{"formula": "SiSn", "sg": "Imm2", "xc": "SevenNet-0 (machine-learned potential)", "energy of formation [eV/atom]": 0.16}
{"formula": "HgCdSe2", "sg": "P3m1", "case": "on the lattice of HgZnSe2", "xc": "r2SCAN0", "calculated smallest direct gap [eV]": 1.625}
{"formula": "Cd2SSe", "sg": "C2/m", "case": "-1.5% biaxial strain parallel to (100)", "xc": "WC", "density of states within about 0.2 eV of the Fermi level [states/eV per atom]": 0.095, "energy relative to the unstrained cell [meV/atom]": 3.315, "mean in-plane stress, positive in tension [GPa]": -1.759}
{"formula": "Mg2SnGeN4", "sg": "Pc", "xc": "HSE06@PBE", "calculated band gap [eV]": 2.81}
{"formula": "Sn2GeSiO8", "sg": "Cmm2", "xc": "rigid-ion Morse (force field)", "volume [Å³/atom]": 10.4}
{"formula": "Na2Mn2TeO6", "sg": "C2/m", "xc": "PBE+U", "energy of formation [eV/atom]": -1.92}
{"formula": "O3-NaVO2", "case": "+3% biaxial strain parallel to (001)", "xc": "PBEsol", "remark": "not the ground state", "net moment [μB/atom]": 0.50}
{"formula": "Sr2SI2", "sg": "Ibam", "xc": "PBE", "energy of formation [eV/atom]": -1.86}
{"formula": "ZrSSe", "sg": "P-6m2", "xc": "PBE+D3(BJ)", "volume [Å³/atom]": 22.8}
{"formula": "Li2NiOF2", "sg": "P4/nmm", "xc": "r²SCAN", "net moment [μB/atom]": 0.00}
{"formula": "ScAl3N4", "sg": "Cm", "case": "-1% biaxial strain parallel to (100)", "xc": "PET-OMat-S (machine-learned potential)", "volume [Å³/atom]": 11.4}
{"formula": "Mg2Pd3O8", "sg": "P63mc", "case": "+3.38% shear strain between [1-100] and [0001]", "xc": "PBEsol", "calculated band gap [eV]": 0.81}